Calculated properties

We ran SevenNet-l3i5 (machine-learned potential) on KNaCo4Se4 (space group C2/m) (-0.75% biaxial strain in the (001) plane) and found that its atomic volume is 19.2 A^3/atom.